Calculated properties

Rb2UF8 (Imm2, #44) / DFT-r2SCAN / distance to the convex hull 0.0 meV atom⁻¹ / cohesion energy 4.68 eV per atom / ρ 4.72 g cm⁻³ / formation energy per atom including spin-orbit coupling -3.436 eV per atom
YbInBr3 (Cmcm, #63) / DFT-HSE06 / calculated band gap 2.36 eV
NiSbAsO6 (P-31c) / DFT-HSE06 / magnitude of the largest Ni magnetic moment within atomic spheres 1.77 Bohr magnetons
La4YPd15 (P4/mmm, #123) / DFT-r2SCAN / 4d-projected electron count per Pd site in the occupied bands 9.3 / occupied Pd 4d band centre relative to EF -2.67 eV